Calculated properties

[DFT-r2SCAN] Zn3La2Si (Fmmm, orthorhombic): bulk elastic modulus = 68 GPa
[DFT-r2SCAN] Al2Y4P (C2/m, monoclinic): bulk elastic modulus = 64 GPa
[DFT-r2SCAN] Ag2Cu (I4/mmm, tetragonal): bulk elastic modulus = 115 GPa
[DFT-r2SCAN] Pr5B2C5 (P4/ncc): bulk elastic modulus = 97 GPa
[DFT-r2SCAN] Ag2LaBa (P4/mmm, tetragonal): bulk elastic modulus = 36 GPa
[DFT-r2SCAN] SnPdSe2 (Pmn2_1, orthorhombic): bulk elastic modulus = 77 GPa
[r2SCAN+rVV10] Sn4BiSb2 (R-3m): bulk elastic modulus = 48 GPa
[DFT-r2SCAN] Cr6PdS8 (R-3, rhombohedral): bulk elastic modulus = 52 GPa